Calculated properties

Calculations on a two-atom system of uncharged Rb and Te in free space (lowest-energy state found, with respect to the isolated atoms) with scalar-relativistic MP2 (remark: not checked against measurements) yield an interaction energy (0.4 Å apart) of 5345.5 eV, an interaction energy (0.45 Å apart) of 3795.1 eV, an interaction energy (0.5 Å apart) of 2790.0 eV, an interaction energy (0.6 Å apart) of 1620.9 eV, an interaction energy (0.7 Å apart) of 979.2 eV and an interaction energy (0.8 Å apart) of 595.0 eV. Calculations on a two-atom system of uncharged Mo and Ag in free space (lowest-energy state found, with respect to the isolated atoms) with scalar-relativistic r2SCAN (remark: not checked against measurements) yield an interaction energy (1.3 Å apart) of 55.06 eV, an interaction energy (1.4 Å apart) of 36.39 eV, an interaction energy (1.5 Å apart) of 23.88 eV, an interaction energy (1.6 Å apart) of 15.45 eV, an interaction energy (1.8 Å apart) of 6.063 eV and an interaction energy (2 Å apart) of 1.768 eV. Calculations on a two-atom system of uncharged Ni and Re in free space (lowest-energy state found, with respect to the isolated atoms) with scalar-relativistic LDA (remark: not checked against measurements) yield an interaction energy (0.8 Å apart) of 401.1 eV and an interaction energy (0.9 Å apart) of 231.1 eV. Calculations on an isolated pair of neutral Ne and Kr atoms (lowest electronic state found, relative to the separate atoms) with scalar-relativistic ωB97M-V (remark: the same calculation in r2SCAN missed its lab check on noble gases' repulsion below 80 eV) yield an interaction energy (2.8 Å apart) of 0.076 eV and an interaction energy (3 Å apart) of 0.025 eV. With scalar-relativistic r2SCAN, we obtain for a two-atom system of uncharged H and Cs in free space (lowest-energy state found, with respect to the isolated atoms) (remark: not checked against measurements) an interaction energy (1.2 Å apart) of 7.771 eV, an interaction energy (1.3 Å apart) of 5.119 eV, an interaction energy (1.4 Å apart) of 3.220 eV, an interaction energy (1.5 Å apart) of 1.828 eV, an interaction energy (1.6 Å apart) of 0.788 eV and an interaction energy (1.8 Å apart) of -0.586 eV. Calculations on a two-atom system of uncharged Y and Lu in free space (lowest-energy state found, with respect to the isolated atoms) with scalar-relativistic MP2 (remark: not checked against measurements) yield an interaction energy (1 Å apart) of 214.3 eV, an interaction energy (1.1 Å apart) of 135.2 eV, an interaction energy (1.2 Å apart) of 87.30 eV, an interaction energy (1.3 Å apart) of 56.68 eV, an interaction energy (1.4 Å apart) of 36.95 eV and an interaction energy (1.5 Å apart) of 24.17 eV. Calculations on a two-atom system of uncharged Xe and La in free space (lowest-energy state found, with respect to the isolated atoms) with scalar-relativistic MP2 (remark: not checked against measurements) yield an interaction energy (3 Å apart) of 0.430 eV, an interaction energy (3.25 Å apart) of 0.207 eV, an interaction energy (3.5 Å apart) of 0.126 eV and an interaction energy (3.75 Å apart) of 0.093 eV. With scalar-relativistic LDA, we obtain for a two-atom system of uncharged B and Bi in free space (lowest-energy state found, with respect to the isolated atoms) (remark: not checked against measurements; lacks spin-orbit coupling, which matters here) an interaction energy (0.8 Å apart) of 143.3 eV, an interaction energy (0.9 Å apart) of 88.97 eV, an interaction energy (1 Å apart) of 56.10 eV, an interaction energy (1.1 Å apart) of 35.37 eV, an interaction energy (1.2 Å apart) of 21.85 eV and an interaction energy (1.3 Å apart) of 12.84 eV. Calculations on a two-atom system of uncharged Sc and Zn in free space (lowest-energy state found, with respect to the isolated atoms) with scalar-relativistic LDA (remark: not checked against measurements) yield an interaction energy (1.8 Å apart) of 2.916 eV, an interaction energy (2 Å apart) of 0.951 eV, an interaction energy (2.2 Å apart) of 0.032 eV, an interaction energy (2.4 Å apart) of -0.323 eV and an interaction energy (2.6 Å apart) of -0.382 eV. With scalar-relativistic Hartree-Fock, we obtain for an isolated pair of neutral Pd and Te atoms (lowest electronic state found, relative to the separate atoms) (remark: not checked against measurements) an interaction energy (1.4 Å apart) of 46.97 eV, an interaction energy (1.5 Å apart) of 29.93 eV, an interaction energy (1.6 Å apart) of 18.78 eV, an interaction energy (1.8 Å apart) of 6.847 eV, an interaction energy (2 Å apart) of 1.908 eV and an interaction energy (2.2 Å apart) of 0.045 eV. With scalar-relativistic Hartree-Fock, we obtain for a two-atom system of uncharged Ne and Si in free space (lowest-energy state found, with respect to the isolated atoms) (remark: not checked against measurements) an interaction energy (2.4 Å apart) of 0.258 eV, an interaction energy (2.6 Å apart) of 0.139 eV and an interaction energy (2.8 Å apart) of 0.073 eV. Calculations on a two-atom system of uncharged Be and Sn in free space (lowest-energy state found, with respect to the isolated atoms) with scalar-relativistic CCSD(T) (remark: not checked against measurements) yield an interaction energy (1.5 Å apart) of 6.460 eV, an interaction energy (1.6 Å apart) of 4.006 eV, an interaction energy (1.8 Å apart) of 1.088 eV, an interaction energy (2 Å apart) of -0.307 eV and an interaction energy (2.2 Å apart) of -0.926 eV. Calculations on a two-atom system of uncharged Cd and Tl in free space (lowest-energy state found, with respect to the isolated atoms) with scalar-relativistic LDA (remark: not checked against measurements) yield an interaction energy (0.9 Å apart) of 512.2 eV, an interaction energy (1 Å apart) of 326.9 eV and an interaction energy (1.1 Å apart) of 212.5 eV. Calculations on a two-atom system of uncharged Na and Re in free space (lowest-energy state found, with respect to the isolated atoms) with scalar-relativistic Hartree-Fock (remark: not checked against measurements; lacks spin-orbit coupling, which matters here) yield an interaction energy (1.5 Å apart) of 15.96 eV, an interaction energy (1.6 Å apart) of 11.60 eV, an interaction energy (1.8 Å apart) of 6.566 eV, an interaction energy (2 Å apart) of 3.950 eV, an interaction energy (2.2 Å apart) of 2.327 eV and an interaction energy (2.4 Å apart) of 1.326 eV. With scalar-relativistic CCSD(T), we obtain for a two-atom system of uncharged B and Co in free space (lowest-energy state found, with respect to the isolated atoms) (remark: not checked against measurements) an interaction energy (1.4 Å apart) of -1.200 eV. With scalar-relativistic LDA, we obtain for an isolated pair of neutral Si and Nb atoms (lowest electronic state found, relative to the separate atoms) (remark: not checked against measurements) an interaction energy (0.2 Å apart) of 10537.7 eV, an interaction energy (0.25 Å apart) of 6458.3 eV, an interaction energy (0.3 Å apart) of 4208.9 eV, an interaction energy (0.35 Å apart) of 2901.0 eV, an interaction energy (0.4 Å apart) of 2088.9 eV and an interaction energy (0.45 Å apart) of 1525.7 eV. With scalar-relativistic ωB97M-V, we obtain for a two-atom system of uncharged Kr and Ba in free space (lowest-energy state found, with respect to the isolated atoms) (remark: not checked against measurements) an interaction energy (2.4 Å apart) of 2.736 eV, an interaction energy (2.6 Å apart) of 1.433 eV, an interaction energy (2.8 Å apart) of 0.770 eV, an interaction energy (3 Å apart) of 0.437 eV, an interaction energy (3.25 Å apart) of 0.238 eV and an interaction energy (3.5 Å apart) of 0.139 eV. With scalar-relativistic ωB97M-V, we obtain for a two-atom system of uncharged Ar and Cd in free space (lowest-energy state found, with respect to the isolated atoms) (remark: not checked against measurements) an interaction energy (2.2 Å apart) of 2.059 eV, an interaction energy (2.4 Å apart) of 1.140 eV, an interaction energy (2.6 Å apart) of 0.633 eV, an interaction energy (2.8 Å apart) of 0.345 eV, an interaction energy (3 Å apart) of 0.180 eV and an interaction energy (3.25 Å apart) of 0.071 eV. Calculations on a two-atom system of uncharged B and Sc in free space (lowest-energy state found, with respect to the isolated atoms) with scalar-relativistic MP2 (remark: not checked against measurements) yield an interaction energy (0.8 Å apart) of 60.43 eV, an interaction energy (0.9 Å apart) of 34.88 eV, an interaction energy (1 Å apart) of 20.34 eV, an interaction energy (1.1 Å apart) of 12.12 eV, an interaction energy (1.2 Å apart) of 7.373 eV and an interaction energy (1.3 Å apart) of 4.418 eV. With scalar-relativistic MP2, we obtain for a two-atom system of uncharged As and Pd in free space (lowest-energy state found, with respect to the isolated atoms) (remark: not checked against measurements) an interaction energy (0.45 Å apart) of 3165.7 eV, an interaction energy (0.5 Å apart) of 2249.4 eV, an interaction energy (0.6 Å apart) of 1205.2 eV, an interaction energy (0.7 Å apart) of 704.5 eV, an interaction energy (0.8 Å apart) of 433.7 eV and an interaction energy (0.9 Å apart) of 272.3 eV. Calculations on a two-atom system of uncharged Ti and Se in free space (lowest-energy state found, with respect to the isolated atoms) with scalar-relativistic CCSD(T) (remark: not checked against measurements) yield an interaction energy (0.6 Å apart) of 714.3 eV, an interaction energy (0.7 Å apart) of 435.7 eV, an interaction energy (0.8 Å apart) of 277.9 eV, an interaction energy (0.9 Å apart) of 178.7 eV, an interaction energy (1 Å apart) of 114.5 eV and an interaction energy (1.2 Å apart) of 47.17 eV. Calculations on a two-atom system of uncharged H and Ti in free space (lowest-energy state found, with respect to the isolated atoms) with scalar-relativistic Hartree-Fock (remark: not checked against measurements) yield an interaction energy (1.2 Å apart) of 2.228 eV, an interaction energy (1.3 Å apart) of 0.783 eV and an interaction energy (1.4 Å apart) of -0.229 eV. Calculations on an isolated pair of neutral Tc and Cs atoms (lowest electronic state found, relative to the separate atoms) with scalar-relativistic Hartree-Fock (remark: not checked against measurements) yield an interaction energy (0.35 Å apart) of 8882.0 eV, an interaction energy (0.4 Å apart) of 6134.2 eV, an interaction energy (0.45 Å apart) of 4432.8 eV, an interaction energy (0.5 Å apart) of 3299.5 eV, an interaction energy (0.6 Å apart) of 1891.8 eV and an interaction energy (0.7 Å apart) of 1100.5 eV. With scalar-relativistic MP2, we obtain for a two-atom system of uncharged Ne and Co in free space (lowest-energy state found, with respect to the isolated atoms) (remark: not checked against measurements) an interaction energy (1 Å apart) of 42.76 eV, an interaction energy (1.1 Å apart) of 26.73 eV, an interaction energy (1.2 Å apart) of 16.93 eV, an interaction energy (1.3 Å apart) of 10.60 eV, an interaction energy (1.4 Å apart) of 6.435 eV and an interaction energy (1.5 Å apart) of 4.204 eV. With scalar-relativistic Hartree-Fock, we obtain for a two-atom system of uncharged Li and Cs in free space (lowest-energy state found, with respect to the isolated atoms) (remark: not checked against measurements) an interaction energy (0.8 Å apart) of 103.5 eV, an interaction energy (0.9 Å apart) of 71.17 eV, an interaction energy (1 Å apart) of 50.79 eV, an interaction energy (1.1 Å apart) of 37.04 eV, an interaction energy (1.2 Å apart) of 27.25 eV and an interaction energy (1.3 Å apart) of 20.09 eV. With scalar-relativistic ωB97M-V, we obtain for an isolated pair of neutral Be and Kr atoms (lowest electronic state found, relative to the separate atoms) (remark: not checked against measurements) an interaction energy (0.8 Å apart) of 89.81 eV, an interaction energy (0.9 Å apart) of 61.13 eV, an interaction energy (1 Å apart) of 41.63 eV, an interaction energy (1.1 Å apart) of 28.26 eV, an interaction energy (1.2 Å apart) of 19.21 eV and an interaction energy (1.3 Å apart) of 13.15 eV. Calculations on an isolated pair of neutral O and Mo atoms (lowest electronic state found, relative to the separate atoms) with scalar-relativistic MP2 (remark: not checked against measurements) yield an interaction energy (0.3 Å apart) of 2659.8 eV, an interaction energy (0.35 Å apart) of 1804.5 eV, an interaction energy (0.4 Å apart) of 1269.9 eV, an interaction energy (0.45 Å apart) of 922.7 eV, an interaction energy (0.5 Å apart) of 685.7 eV and an interaction energy (0.6 Å apart) of 385.5 eV. Calculations on a two-atom system of uncharged Kr and Sb in free space (lowest-energy state found, with respect to the isolated atoms) with scalar-relativistic CCSD(T) (remark: not checked against measurements) yield an interaction energy (1.5 Å apart) of 36.06 eV, an interaction energy (1.6 Å apart) of 25.34 eV, an interaction energy (1.8 Å apart) of 12.71 eV, an interaction energy (2 Å apart) of 6.671 eV, an interaction energy (2.2 Å apart) of 3.805 eV and an interaction energy (2.4 Å apart) of 2.468 eV. Calculations on a two-atom system of uncharged Sb and Bi in free space (lowest-energy state found, with respect to the isolated atoms) with scalar-relativistic Hartree-Fock (remark: not checked against measurements) yield an interaction energy (0.9 Å apart) of 604.5 eV, an interaction energy (1 Å apart) of 385.4 eV and an interaction energy (1.1 Å apart) of 247.5 eV. Calculations on a two-atom system of uncharged Al and Ni in free space (lowest-energy state found, with respect to the isolated atoms) with scalar-relativistic ωB97M-V (remark: not checked against measurements) yield an interaction energy (0.2 Å apart) of 6966.3 eV, an interaction energy (0.25 Å apart) of 4442.3 eV, an interaction energy (0.3 Å apart) of 2902.4 eV, an interaction energy (0.35 Å apart) of 1957.5 eV, an interaction energy (0.4 Å apart) of 1366.5 eV and an interaction energy (0.45 Å apart) of 979.9 eV. With scalar-relativistic CCSD(T), we obtain for an isolated pair of neutral H and Bi atoms (lowest electronic state found, relative to the separate atoms) (remark: not checked against measurements; lacks spin-orbit coupling, which matters here) an interaction energy (1.1 Å apart) of 6.307 eV, an interaction energy (1.2 Å apart) of 2.842 eV, an interaction energy (1.3 Å apart) of 0.606 eV, an interaction energy (1.4 Å apart) of -0.805 eV and an interaction energy (1.5 Å apart) of -1.657 eV. Calculations on a two-atom system of uncharged In and Ba in free space (lowest-energy state found, with respect to the isolated atoms) with scalar-relativistic ωB97M-V (remark: not checked against measurements) yield an interaction energy (2.4 Å apart) of 2.025 eV, an interaction energy (2.6 Å apart) of 0.726 eV and an interaction energy (2.8 Å apart) of 0.075 eV.